Calculated properties

PBEsol run on CoAgAl (P3m1, trigonal) finished: net moment = 0.52 μB/atom
HSE06 run on 4H-zinc monosulfide finished: calculated smallest direct gap = 3.412 eV, median energy of the optical transitions = 7.733 eV; vs lab value: band gap = 3.85 eV (4H)
PBEsol run on MgPt4Ag (F-43m, cubic) finished: volume = 16.8 Å³/atom
WC run on WPt6Ga (P4/mmm) finished: calculated band gap = 0.00 eV
r2SCAN run on Rb2K2Mg2SnSi (Amm2, orthorhombic) finished: hole mass (harmonic mean over directions) = 1.185 m_e
r2SCAN run on Sr2Mn4SnSi3 (Amm2, orthorhombic) finished: density of states within about 0.2 eV of the Fermi level = 0.480 states/eV per atom, spin polarisation near the Fermi level = -30.43 %, largest spin moment on one atom = 2.471 μB
evGW0@r²SCAN run on CaAg2SnSe4 (I-42m, tetragonal), on the lattice of CaAg2SnS4 finished: calculated smallest direct gap = 1.866 eV
r²SCAN+D3(BJ) run on C6N6S3 (P21, monoclinic) finished: calculated band gap = 1.44 eV
HSE06 run on Zr5SSe4Te5 (P3m1, trigonal) (remark: doubtful: it includes the strain energy of another functional's geometry) finished: energy of formation = -1.31 eV/atom
r²SCAN+D4 run on C7H3F2Sb (P21/m, monoclinic) finished: volume = 12.8 Å³/atom
r2SCAN run on V2Ru4ZnSi (P4/nmm), +1.5% biaxial strain in the (100) plane finished: density of states within about 0.4 eV of the Fermi level = 0.274 states/eV per atom, energy relative to the unstrained cell = 8.134 meV/atom, mean in-plane stress, positive in tension = 6.469 GPa
SCAN+rVV10 run on ScAgCu2F8 (I-4), +2.4% biaxial strain in the (001) plane finished: largest spin moment on one atom = 0.799 μB